{"compound": "a-SiO2 slab with 4.1 surface OH per nm²", "system": "reaction [C2H3O2]* + Mo(CO)6 → [C2H3O2]Mo(CO)5* + CO at a full inhibitor layer of acetic acid (bound by AcOH + OH* → C2H3O2* + H2O; 3.4 per nm²), less one molecule per cell,, surface cell area 1.45 nm², p = 10 Pa", "method": "transition-state theory on optB88-vdW//r2SCAN+rVV10", "remark": "not checked against measurements; one patch of a glass that a learned potential made; the slab has a lower form; with estimated vibrations", "lg(r_net / s⁻¹) per site, competing pathways excluded, T = 150 °C": -7.8, "lg(r_net / s⁻¹) per site, competing pathways excluded, T = 250 °C": -6.1, "lg(r_net / s⁻¹) per site, competing pathways excluded, T = 350 °C": -5.0}
{"compound": "4H-SiC", "system": "Mo on the Si site, 4H structure, k site of the Si sublattice, defect charge +2, 1e20 defects per cm³, phonon-carrier scattering excluded, isotropic average", "method": "r2SCAN + T-matrix and Boltzmann transport", "remark": "this method missed its lab check on dopants that give free carriers; the defect's scattering is probably a little low", "relative decrease in lattice thermal conductivity κL at 300 K [%]": 61, "increase in thermal resistivity at 300 K [m K/kW]": 3.7}
{"compound": "fluorinated monoclinic HfO2(-111), with 18.3 F per nm²", "system": "C atom (bonded to 3 H and O) of intact adsorbed MeOH, coverage 0.76 per nm²", "method": "r2SCAN ΔSCF on r2SCAN+rVV10 geometries", "remark": "not checked against measurements; the surface is metastable, as it has a lower form; a bond of the surface opens", "shift in carbon 1s binding energy from that of C bonded to 3 H and O in methanol vapor [eV]": 0.47, "initial-state part of the C 1s shift (relative to C bonded to 3 H and O in gaseous MeOH) [eV]": 1.74, "final-state (screening) part of the C 1s shift (relative to C bonded to 3 H and O in gaseous MeOH) [eV]": -1.27}
{"compound": "h-BN", "system": "Cr on the B site", "method": "DD-RSH-CAM", "remark": "less sure for a partly filled d or f shell; this method missed its lab check", "transition level ε(+/0) measured from the VBM [eV]": 1.89, "transition level ε(+/0) measured down from the CBM [eV]": 4.84, "transition level ε(0/−) measured from the VBM [eV]": 5.02, "transition level ε(0/−) measured down from the CBM [eV]": 1.71}
{"compound": "pristine Ru(0001) surface", "system": "reaction Cu(acac)2 → Cu(acac)* + acac* (dissociative adsorption), 1.01 nm² simulation cell", "method": "r2SCAN+rVV10", "zero-point vibrational contribution to the energy of reaction, with the separated reactants as the zero of energy and the product as the final state [eV]": -0.06}
{"compound": "amorphous Al2O3 with 7.2 OH per nm²", "system": "(3-aminopropyl)triethoxysilane adsorbed, 1.11 nm² cell, gas at 10 Pa", "method": "transition-state theory on rev-vdW-DF2//r2SCAN+rVV10", "remark": "not checked against measurements; crowded by its periodic images; one patch of a glass that a learned potential made; the slab has a lower form", "log10 of the fractional coverage of physisorbed or chemisorbed intact molecules in equilibrium with the gas at 250 °C, not counting reactions": 0.0}
{"compound": "aqueous-phase deprotonation step [In(C6H5O7)(H2O)3] → [In(C6H5O7)(OH)(H2O)2]⁻ + H⁺", "system": "ligand, in any protonation state: citrate", "method": "r2SCAN-D4/SMD//B3LYP-D4 with no outer waters and a literature proton hydration energy", "remark": "the same calculation in ωB97M-V/SMD missed its lab check; the method's mean absolute error on like measurements is 4.0 log units", "acid dissociation exponent at 25 °C": 4.5}
{"compound": "amorphous oxide of In and Zn in the atomic ratio 1:1", "system": "O atom (neighbours Zn at 1.88 Å (which has 4 O), Zn at 2.02 Å (4 O), In at 2.06 Å (5 O), Zn at 2.25 Å (5 O)), no defects, quench #4, broadening = 1 eV, energy calibrated to expt. ZnO peak", "method": "LAK with a full core hole on r2SCAN geometries", "remark": "such values missed their lab check; a learned potential made the glass", "O K-edge onset energy (σ = 0.25 Mb) [eV]": 531.43, "center of gravity of the O K-edge absorption from 528 to 548 eV [eV]": 538.46, "energy of the 1st of 4 peaks in the oxygen K-edge X-ray absorption spectrum [eV]": 533.7, "photon energy of O K-edge absorption peak 2 of 4 [eV]": 535.3, "O K-edge absorption peak energy (3rd of 4 peaks) [eV]": 537.2, "photon energy of the 4th of 4 absorption maxima at the oxygen K edge [eV]": 546.1}
{"compound": "HfZrO4", "space_group": "Pc", "system": "interstitial O, polar orthorhombic phase, Hf and Zr in alternate (001) planes, charge -1, spin 1/2, about C1 symmetry, nucleus: Hf with 8 O at 2.05 to 2.33 Å, 4.32 Å from the atom with the most spin", "method": "r2SCAN on HSE06 geometries", "remark": "this charge is never the stable one; the isotropic part lacks core polarization", "isotropic hyperfine coupling constant of ¹⁷⁷Hf [MHz]": 8.24, "axial part (A∥ − A_iso)/2 of the ¹⁷⁷Hf hyperfine tensor [MHz]": 3.76}
{"compound": "gaseous Ag(dmae)", "system": "name: (2-dimethylaminoethoxo)silver", "method": "ωB97M-V without VV10//ωB97X-D3(BJ)", "permanent dipole moment [D]": 5.44}
{"compound": "amorphous InGaZnO4 of low density (5.24 g/cm³)", "system": "O atom (neighbours Zn at 1.90 Å (which has 3 O), Ga at 1.96 Å (5 O), In at 2.23 Å (5 O), In at 2.49 Å (5 O); 3.26 Å from the defect) at an O vacancy (charge +2; the missing O was bonded to 1 Ga and 2 Zn; nearest metals Zn at 2.1 Å, Zn at 3.1 Å, Zn at 3.3 Å, Zn at 3.4 Å and In at 3.4 Å), 1 eV broadening, energy scale calibrated to ZnO's measured peak", "method": "r2SCAN with a full core hole", "remark": "not checked against measurements; a learned potential made the glass; includes a lasting rearrangement of the glass", "O K-edge σ_abs at peak 1 of 2 [Mb]": 1.08, "σ_peak (O K-edge, 2nd of 2 peaks) [Mb]": 0.65}
{"compound": "Si", "system": "C substitutional complexed with a Sb substitutional, charge 0, C3v symmetry, local vibrational mode: the only one, 2-fold degenerate", "method": "DFT (r2SCAN)", "Δω_harm (¹²C→¹³C at defect C) [cm⁻¹]": -21.3}
{"compound": "hcp Ti twin boundary with twin plane (31-42)", "method": "LDA + Landauer transport", "remark": "the same calculation in r2SCAN missed its lab check; may depend on the cell's size; its magnetic state is unsure", "ASR (area-specific resistance) [fΩ m²]": 2.52, "average probability of electron reflection [%]": 61.7, "area-normalised Landauer conductance, G/A [×10¹⁵ S/m²]": 0.2448}
{"compound": "monoclinic (P21/c) Hf0.5Zr0.5O2 with La on 6.25% and Ga on 6.25% of cation sites and compensating vacancies on 3.12% of O sites", "system": "unstressed, disorder represented by a single Hf14Zr14La2Ga2O62 quasirandom cell", "method": "DFT-LDA", "remark": "not checked against measurements", "smallest pseudocubic lattice constant [Å]": 5.080, "median of the three pseudocubic lattice parameters [Å]": 5.155, "length of the longest pseudocubic cell edge [Å]": 5.235}
{"compound": "InMe3 adsorbed on diamond(100)-(2×1), with one H on each dimer atom", "system": "intact molecule, surface coverage 0.99 nm^-2", "method": "r2SCAN+rVV10", "deformation energy of the substrate [eV]": 0.00, "deformation energy of the adsorbate [eV]": 0.01, "interaction energy (E_int) of the distorted fragments, adsorbate and surface [eV]": -0.52, "nonlocal correlation contribution to the adsorption energy (dispersion) [eV]": -0.36}
{"compound": "wurtzite-structure Al0.75Sc0.25N with 8.33% of its cation sites occupied by La", "system": "(0001) thin film under -2% biaxial strain, one quasirandom Al32Sc12La4N48 supercell", "method": "DFT (r2SCAN)", "remark": "not checked against measurements", "a-axis lattice parameter [Å]": 3.230, "lattice parameter c [Å]": 5.205}